First-principles data

Task: estimate the PBEsol ΔSCF on r2SCAN+rVV10 geometries result for a Cl atom (bonded to Ti of the surface; one of 2 alike) of reacted SiCl2 (split into Si (on Si and Ti) and 2 × Cl (on Ti)) on bare TiSi2 (001) substrate (C54 phase) (surface coverage 0.64 nm⁻²) (remark: its lab check passed, but had no case like this; the thin slab distorts; the surface is metastable, as it has a lower form; other products may be lower).
Answer: binding energy of the Cl 2p3/2 photoemission line (zero at the Fermi level, calibrated using one measured line) 198.04 eV

Q: What does PBEsol ΔSCF on r2SCAN+rVV10 geometries give for a Cl atom (bonded to 2 Zr of the surface) of reacted GeCl4 (split into Cl3Ge (on O and Zr) and Cl (on Zr)) on clean m-ZrO2(-111) (surface coverage 0.75 nm⁻²) (remark: its lab check passed, but had no case like this; other products may be lower)?
A: The Cl 2p3/2 binding energy (referenced to the vacuum level of the adsorbate-free surface, calibrated to one measured line) is 203.36 eV.

Q: What does r2SCAN ΔSCF on r2SCAN+rVV10 geometries give for a Cl atom (in Cl4Hf; bonded to Hf, and to Ga of the surface; accepting an H bond from N) of reacted HfCl4 (turned into Cl4FHf (with F from the slab, on F and Ga)) on GaN(10-10), with one F on each top Ga and one H on each top N (surface coverage 1.01 nm⁻²) (remark: its lab check passed, but had no case like this; other products may be lower)?
A: The Cl 2p3/2 binding energy (referenced to the vacuum level of the adsorbate-free surface, calibrated to one measured line) is 205.36 eV.

Q: What does r2SCAN ΔSCF on r2SCAN+rVV10 geometries give for a Cl atom (bonded to Si; one of 2 alike) of intact adsorbed SiCl4 on clean m-HfO2(001) (surface coverage 0.95 nm⁻²) (remark: its lab check passed, but had no case like this; the surface is metastable, as it has a lower form; at best metastable, as a reacted form is lower)?
A: The Cl 2p3/2 binding energy (referenced to the vacuum level of the adsorbate-free surface, calibrated to one measured line) is 203.20 eV.

Task: estimate the PBEsol ΔSCF on r2SCAN+rVV10 geometries result for a Cl atom (bonded to Si, and to Al of the surface; Cl-Si 2.09 Å, Cl-surface Al 2.38 Å) of intact adsorbed SiCl4 on AlN(0001) with 3/4 ML of F (1 ML = one per top-layer Al atom) (surface coverage 1.00 nm⁻²) (remark: its lab check passed, but had no case like this; the slab has an unscreened polarization field; the slab's own field lowers the top's lines by roughly 0.55 eV against the substrate's; at best metastable, as a reacted form is lower; a bond of the surface opens).
Answer: Cl 2p3/2 binding energy (referenced to the vacuum level of the adsorbate-free surface, calibrated to one measured line) 206.98 eV